1. Sn4SSeTe2 [R3m], +3.6% equibiaxial strain in (11-20), other strain components zero: revPBE0 ⟨σ_∥⟩ (tension positive) 1.808 GPa